crystal; space group; functional; orbital magnetic moment of scandium with spins along c [Bohr magnetons]; orbital moment of Sc for a-axis magnetisation [Bohr magnetons]
tetragonal Sc4Co3Zn; P4/mmm; r2SCAN + spin-orbit coupling; -0.008; -0.007